When In2Ga2AlAs5 in R3m (on the lattice of In2Ga2AlP5) is calculated with DFT (PBEsol), the computed E<sub>g</sub> (direct) is 0.396 eV.
When orthorhombic calcium tin telluride Ca<sub>2</sub>SnTe<sub>3</sub> in Immm, No. 71 (+2% [010] uniaxial strain) is calculated with HSE06 hybrid DFT, the computed bandgap energy is 1.54 eV.
When tetragonal ordered Cd<sub>0.75</sub>Zn<sub>0.25</sub>S in P-4m2, No. 115 is calculated with BLYP, the average volume per atom is 26.3 Å³/atom.
When orthorhombic RhCu<sub>3</sub> intermetallic in Pmm2, No. 25 is calculated with revTPSS (remark: doubtful: it includes the strain energy of another functional's geometry), the formation energy from the elements is 0.07 eV/atom.
When SnTiSiGeO7 in P1 is calculated with r2SCAN meta-GGA, the computed E<sub>g</sub> (direct) is 1.803 eV.
When rhombohedral magnesium bismuth oxide MgBiO<sub>3</sub> in R-3, No. 148 is calculated with BEEF-vdW, the stiffness matrix element C13 is 63.06 GPa, the stiffness matrix element C33 is 179.3 GPa, the stiffness matrix element C44 is 58.92 GPa, the ν<sub>H</sub> is 0.259, the aggregate compressional wave velocity V<sub>P</sub> is 5.425 km s⁻¹ and the transverse sound velocity v<sub>t</sub> of the polycrystalline aggregate is 3.092 km s⁻¹.
We ran DFT (PBEsol) on Ga5NAs4 in I-4m2 and found that its average volume per atom is 20.0 Å³/atom.
When tetragonal AuCu<sub>2</sub>In intermetallic in P4/mmm, No. 123 is calculated with PET-OMAD-S (machine-learned potential), the average volume per atom is 15.0 Å³/atom.